According to r2SCAN, an O vacancy with added F near the interface of amorphous La2O3 on amorphous SiO2 (1.8 Å into the amorphous La2O3 from interface 1) (remark: one site in one model; the defect moves or rebonds away from this site; a lower structure may be missing; includes a wider rearrangement of the stack; not checked against measurements) has a fluorine binding energy with respect to interstitial F 5.2 Å into amorphous La2O3 (positive = bound), Fermi level in the middle of the amorphous La2O3 band gap of 0.10 eV.
According to r²SCAN+rVV10//rev-vdW-DF2, atomic Cl adsorbed on Si-terminated Mo3Si(110) precovered with 11.8 N per nm² (1.35 nm² cell) (remark: the same calculation in rev-vdW-DF2 missed its lab check on clean surfaces; the surface itself rearranges; the layer rearranges into a higher form than its reference, and a lower one may exist; the layer has a lower arrangement that the search missed; may include a further rebuilding of the surface) has an adsorption energy E_ads (negative = bound) of -4.65 eV and a shift in adsorption energy vs. the clean surface (positive if weaker) of -1.30 eV.
At the r²SCAN+rVV10 level, the band of the antisymmetric deformation of CH3 bonded to N (mixed with the antisymmetric deformation of CH3 bonded to C; scissor of CH2 bonded to C and N; 5 modes per cell) at the reacting site before the step N-Hf(NH2)(NEtMe)2* + NH3 → N-Hf(NH2)2(NEtMe)* + HNEtMe (earlier: Hf(NEtMe)4 binds at N-H and loses NEtMe as HNEtMe, then NH3 replaces the grafted group's NEtMe with NH2, releasing HNEtMe) on (0001) surface of β-Si3N4 bearing 6.0 NH2 and 6.0 NH per square nanometer (1.5 nm² cell) (remark: such values missed their lab check in r2SCAN+rVV10) shows a harmonic band position averaged over modes with intensities as weights of 1482 cm^-1 and a harmonic wavenumber with deuterium substituted for hydrogen of 1066 cm^-1.
At the r²SCAN+rVV10 level, the etch step SF4(g) → F (on 1 Si) + SF3 (on 1 Ge) (SF4 breaking its S-F bond) on Si0.5Ge0.5(100)-p(2×2) buckled-dimer surface, no adsorbates (1.22 nm² cell) (remark: its k-points omit Γ, so the gap may be too wide; one random arrangement of the alloy) shows a highest occupied level of the slab relative to the vacuum level before reaction of -5.29 eV and a position of the slab's lowest empty level prior to reaction, with the vacuum level set to zero of -4.72 eV.
According to PBE0-D3(BJ)/SMD//B3LYP-D4, pure-water hydrolysis of Si-O in Si(CF3)(OH)2-OSiH3, a cluster model of a low-κ film or a silane monolayer (3 further explicit waters, in pure water, associative path) (remark: this method missed its lab check) has a ΔG of the reactant complex vs. separated reactants (25 °C) of -0.3 kJ mol⁻¹, a Gibbs free energy of the first transition state (Si-O bond formation) relative to the separated reactants at 25 °C of 28.8 kJ mol⁻¹, a free-energy difference at 25 °C (first intermediate, an adduct, minus separated reactants) of 23.8 kJ mol⁻¹, a relative Gibbs energy of the adduct INT2 (25 °C, separated reactants as zero) of 40.7 kJ mol⁻¹, a relative Gibbs energy of intermediate 3 (adduct, 25 °C, separated reactants = 0) of 39.8 kJ mol⁻¹ and a ΔG‡ of TS4 (Si–O bond scission) measured from the separated reactants at 25 °C of 46.0 kJ mol⁻¹.
According to LAK on r²SCAN geometries, a Zn atom (bonded to 3 O and 1 H; to 4 O without the defect; 1.67 Å from the defect) at interstitial H (charge -1; as H on metal; nearest metals Zn at 1.6 Å, Zn at 1.7 Å, Zn at 2.9 Å, Zn at 3.2 Å and Zn at 3.2 Å) in In-Zn-O in the amorphous phase (In:Zn at. ratio 1:5) (remark: such values missed their lab check; a learned potential made the glass; usually not the lowest form at this charge; includes a lasting rearrangement of the glass) has a ⁶⁷Zn C_Q of -15.1 MHz.
At the HSE06 level, a nearest-neighbor C_Si–Hf_Si pair in alpha-quartz silica (charge +1, spin 1/2, about C1 symmetry, nucleus: O with 2 Si at 1.60 to 1.62 Å, 2.52 Å from the atom with the most spin) shows an oxygen-17 hyperfine interaction tensor eigenvalue closest to zero of 9.13 MHz, a ¹⁷O A-tensor eigenvalue of intermediate magnitude of 9.17 MHz, an oxygen-17 hyperfine interaction tensor eigenvalue farthest from zero of -25.6 MHz and an A_iso^core(¹⁷O) of 9.44 MHz.
According to r2SCAN, a nearest-neighbor Cl_S–H_i pair in 2H-tungsten disulfide (P6_3/mmc, no. 194) (2H polytype, at the measured lattice, charge -1, Cs symmetry, local vibrational mode: the highest of 5, mainly a stretch of W-H) has a fraction of the mode's kinetic energy localized on the defect's H atom of 0.99 and a polar angle θ of the displacement relative to c (defect H) of 74 degrees.
At the DD-r²SCAN level, a nearest-neighbor Al_Ga–O_i pair in IGZO (P2/m, no. 10) (with its cations ordered, net spin 0 μB at charge +2 and 1 μB at charge +1) shows a generalised configuration coordinate offset ΔQ between the +2 and +1 charge states of 9.02 amu^½ Å and a largest atomic displacement between the +2 and +1 charge states of 0.90 Å.
According to harmonic transition-state theory on rev-vdW-DF2, the conversion of adsorbed HCHO to adsorbed CH2 plus adsorbed oxygen on Ru(0001) covered beforehand by 1.3 DMPD per nm² (1.59 nm² cell, dmpd: 2,4-dimethylpentadienyl) (remark: this method missed its lab check on clean surfaces' barriers; any barrier to entering the layer is left out) has a log10(sr) at 300 °C, with sr the reactive sticking coefficient without blocking by the layer of -0.6.
According to r2SCAN, Ru interstitial in a-TiSi2O6 (charge 0, mean over cells) (remark: a learned potential made the glass; an electronic state is unsure; charge or spin leaves the guest in some cells; a saddle is unconfirmed) has a Bader atomic charge of Ru at the TS of the hop of 0.70 e, a M_tot (migration transition state) of 2 Bohr magnetons, a nearest-neighbor distance of Ru at the transition state of migration of 2.02 Å and a strain energy of the glass at the transition state of migration of 2.53 eV.
According to r²SCAN+rVV10, one Br atom on free-standing graphene with a four-atom hole (one C and its three neighbours) (at the transition state for passing through) (remark: bonds of the sheet break open) has a harmonic frequency of the adsorbate's highest mode (frozen substrate) of 347 cm^-1 and a harmonic wavenumber ν̃ of the 2nd highest guest mode (rigid membrane) of 283 cm^-1.